Calculated properties

## AsN2PV4 (P-6m2), substitutional oxygen on the nitrogen site (O_N), 1 in every 8 substituted
DFT-HSE06 results
DOS near EF (about ±0.4 eV): 0.498 states/eV per atom

## C6Hf2Ta3V (C2/m), neutral boron interstitial (B_i), periodic cell with 36 atoms
HSE12 results
DOS near EF (about ±0.4 eV): 0.202 states/eV per atom

## C15 PuRh2
TM results
remark: doubtful: the cells may be in different spin or electronic states, so their differences needn't come from the stated change
DOS near EF (about ±0.4 eV): 2.129 states/eV per atom
electron spin polarization in an energy window around EF: 77.01 %
maximum site-projected spin moment: 5.055 μ_B

## Ga4PtRu2 (I4/mmm), substitutional nickel on the platinum site (NiPt), 1 in every 4 substituted
DFT-PBEsol results
DOS near EF (about ±0.4 eV): 0.394 states/eV per atom